Calculations on La2W2O9 [#2] with HSE06 hybrid DFT yield a calculated min. direct gap of 4.51 eV.
Calculations on Mn2Si [#189] with r2SCAN meta-GGA yield a shear modulus μ of 77 GPa and an elastic modulus of 197 GPa.